Computed values

| crystal | system | theory | remark | relative energy (wurtzite phase = 0) [meV per formula unit] |
|---|---|---|---|---|
| cubic (zinc blende) Zn0.67Mg0.33O with 8.33 cation% substitutional Li and compensating O vacancies (4.17% of O sites) | σ = 0, single SQS configuration, Zn28Mg16Li4O46 | DFT-LDA | not checked against measurements | 32.7 |